First-principles data

## the third transition state in the aqueous cleavage of the Si-C bond of SiF3-CH2Si(OH)3 (a cluster model of SiC or SiCO) by F⁻, 3 further explicit waters, etchant at 1 mol/L, associative path; at this point: Si-C breaks and H transfer
ωB97M-V/SMD//B3LYP-D4 results
Si–C(leaving group) Wiberg bond index: 0.37
IAO charge on the central Si atom: 1.98 e
IAO charge q(C) of the leaving atom: -1.18 e

## the first transition state in the aqueous cleavage of the Si-C bond of Si(OH)F2-CH2SiH3 (a cluster model of SiC or SiCO) by HF with H3O⁺, 3 further explicit waters, etchant at 1 mol/L, its parts already together, associative path; at this point: Si-F forms and H transfer
ωB97M-V/SMD//B3LYP-D4 results
Si–C(leaving group) Wiberg bond index: 0.81
IAO charge on the central Si atom: 1.93 e
IAO charge q(C) of the leaving atom: -1.14 e
Wiberg bond order (WBO) of the forming silicon–fluorine bond: 0.17

## intermediate in the aqueous oxidation of the Si-C bond of Si(OSiH3)2(OH)-CH3 (a cluster model of a low-k organosilicate) by peracetic acid, 3 further explicit waters, etchant at 1 mol/L, multistep oxidation; at this point: adduct
ωB97M-V/SMD//B3LYP-D4 results
Si–C(leaving group) Wiberg bond index: 0.82
IAO charge on the central Si atom: 1.76 e
IAO charge q(C) of the leaving atom: -0.91 e

## the second transition state in the aqueous cleavage of the Si-C bond of Si(OH)3-CH2SiH3 (a cluster model of SiC or SiCO) by HF, 6 further explicit waters, etchant at 1 mol/L, dissociative path; at this point: Si-C breaks and 2 H transfers
ωB97M-V/SMD//B3LYP-D4 results
Si–C(leaving group) Wiberg bond index: 0.27
IAO charge on the central Si atom: 1.93 e
IAO charge q(C) of the leaving atom: -0.98 e

## first transition state in the aqueous cleavage of the Si-C bond of Si(OH)3-CF3 (a cluster model of a low-k film, as made or after a plasma) by HF, 3 further explicit waters, etchant at 1 mol/L, associative path; at this point: Si-F forms and 2 H transfers
ωB97M-V/SMD//B3LYP-D4 results
Si–C(leaving group) Wiberg bond index: 0.67
IAO charge on the central Si atom: 1.77 e
IAO charge q(C) of the leaving atom: 0.57 e
Wiberg bond order (WBO) of the forming silicon–fluorine bond: 0.14

## the intermediate in the aqueous cleavage of the Si-C bond of SiH-CH2 at a corner of the cage Si4(CH2)6, whose other corners bear H (a cluster model of SiC) by F⁻, 3 further explicit waters, etchant at 1 mol/L, associative path; at this point: adduct
ωB97M-V/SMD//B3LYP-D4 results
Si–C(leaving group) Wiberg bond index: 0.66
IAO charge on the central Si atom: 1.30 e
IAO charge q(C) of the leaving atom: -1.09 e
Wiberg bond index of the newly formed Si–F bond: 0.32

## aqueous Si(OH)2-CH2 in the ring Si(OH)2CH2(SiH2CH2), before any attack on the bond shown by the dash
ωB97M-V/SMD//B3LYP-D4 results
Si–C(leaving group) Wiberg bond index: 0.78
IAO charge on the central Si atom: 1.72 e
IAO charge q(C) of the leaving atom: -1.14 e
highest occupied orbital eigenvalue ε_H: -10.122 eV
lowest virtual orbital energy ε_L (possibly a diffuse state): 0.829 eV

## second transition state in the aqueous cleavage of the Si-C bond of SiF3-CH2Si(OH)3 (a cluster model of SiC or SiCO) by HF2⁻, 3 further explicit waters, etchant at 1 mol/L, associative path; at this point: Si-F forms and H transfer
ωB97M-V/SMD//B3LYP-D4 results
Si–C(leaving group) Wiberg bond index: 0.72
IAO charge on the central Si atom: 1.93 e
IAO charge q(C) of the leaving atom: -1.18 e
Wiberg bond order (WBO) of the forming silicon–fluorine bond: 0.14

## intermediate in the aqueous cleavage of the Si-C bond of SiF3-C(SiH3)3 (a cluster model of SiC or SiCO) by HF, 3 further explicit waters, etchant at 1 mol/L, associative path; at this point: adduct
ωB97M-V/SMD//B3LYP-D4 results
Si–C(leaving group) Wiberg bond index: 0.72
IAO charge on the central Si atom: 1.95 e
IAO charge q(C) of the leaving atom: -1.45 e

## second transition state in the aqueous cleavage of the Si-C bond of Si(CH3)(OH)2-CH3 (a low-k organosilicate cluster model) by OH⁻, 3 further explicit waters, etchant at 1 mol/L, associative path; at this point: Si-C breaks and H transfer
ωB97M-V/SMD//B3LYP-D4 results
Si–C(leaving group) Wiberg bond index: 0.21
IAO charge on the central Si atom: 1.77 e
IAO charge q(C) of the leaving atom: -1.07 e